Calculated properties

compound, space group, functional, reflectance difference between polarizations at 555 nm [points]
K4Ba3Bi7O21, R-3m, r²SCAN+rVV10, 0
Y₂TeI₂, "R3̄m, #166", r2SCAN meta-GGA, 29